First-principles data

Formula & Space group & Case & Functional & Result \\
\hline
LaTiPt$_2$Zn & I$\bar{4}$m2 & biaxial ε$_∥$ = +1.5%, (100) plane & OFR2 & density of states within about 0.2 eV of the Fermi level 1.019 states/eV per atom \\
Cd$_2$Ge$_2$AsP$_3$ & C2 & - & PET-MAD-S 1.6 (machine-learned potential) & volume 23.1 Å³/atom \\